Crystal, Space group, Case, Method, Remark, Result, measured
(110)-oriented BaTiS4 surface, C2/c, 12.7 Å thick, HSE12, -, electron affinity 2.92 eV, -
(010)-oriented Be2HgZnS4 surface, Cm, 9.2 Å thick, r²SCAN, -, surface energy γ 0.30 J/m², -
CaTi2WO8, C2/m, "(100) surface, 3.5 Å film", GGA-PBEsol, -, calculated energy gap 0.22 eV, -
Cu11SbAs4Se16, P1, -, optPBE-vdW, -, density of electronic states g(E) within roughly 0.4 eV on either side of the Fermi level 0.463 states/eV per atom, -
MgZrTiO5, Cmc2_1, "substitutional N on the O site (N_O) (site 5 of 5), 3.33% N doping", GGA-PBEsol, -, calculated energy gap between occupied and unoccupied states 0.591 eV, -
KAgF6, R-3m, -, GGA-PBEsol, doubtful, m_e* 2.71 m₀, -
cubic WO3, -, "substitutional Pt on the W site (Pt_W), 11.1% Pt doping", revTPSS, -, calculated widest band gap in the vicinity of the Fermi level 1.653 eV; calculated energy gap between occupied and unoccupied states 0.000 eV, WO3 (P21/c): band gap = 2.8 eV (n-type)
ZnInAsTe, R3m, -, r²SCAN, -, hole effective mass (harmonic mean over directions) 0.375 m₀, -